An O atom (neighbours Ga at 1.85 Å (which has 4 O), Ga at 1.89 Å (4 O), Zn at 2.13 Å (2 O), Zn at 2.20 Å (5 O); 3.36 Å from the defect) at an O vacancy holding one H (charge -1; as H on metal; the missing O was bonded to 1 Ga and 3 Zn; nearest metals Zn at 1.6 Å, Zn at 2.2 Å, Zn at 2.2 Å, Ga at 2.3 Å and Zn at 3.3 Å) in amorphous oxide of Ga and Zn in the atomic ratio 1:5 was studied in LAK ΔSCF on r2SCAN geometries (remark: not checked against measurements; a learned potential made the glass; it may ionize in a larger cell; metals trap two of the electrons, and in HSE06 such forms are almost never as stable as charge +1; without the cell's charged background, about 0.2 eV higher per unit of positive charge), where its core-level O 1s binding-energy shift (relative to its element's mean in the defect-free film) equals -0.07 eV.